crystal & system & theory & remark & eigenvalue of A(²⁹Si) closest to zero [MHz] & intermediate-magnitude principal value of the ²⁹Si hyperfine tensor [MHz] & ²⁹Si A-tensor eigenvalue of greatest magnitude [MHz] \\
\hline
beta-SiC & Al$_{\mathrm{Si}}$–Al$_{\mathrm{Si}}$ center, 3C polytype, charge -1, spin 1/2, about C2v symmetry, nucleus: Si with 4 C at 1.85 to 1.89 Å, 3.57 Å from the atom with the most spin, mean of 4 alike & HSE06 & the isotropic part lacks core polarization & 7.48 & 7.87 & 8.20 \\